[r2SCAN+rVV10] Ti₅WCo₄ (P4/mmm): theoretical band gap = 0.00 eV
[mBEEF] AmOCl (P4/nmm), uniaxial strain ε = +2.25% along [110] (remark: doubtful): theoretical band gap = 0.00 eV